Computed values

GGA-PBE gives Sr2CP2Cl2 (C2/m, monoclinic) (-2% biaxial strain in the (001) plane) a mh* (harmonic average over directions) of 0.890 mₑ, a strain energy of 2.298 meV/atom and a half-trace of the in-plane stress tensor (compression negative) of -0.643 GPa.

GGA-PBE gives MnPd3SiGe (Pnma, orthorhombic) a magnetic moment per atom of 0.58 Bohr magnetons per atom.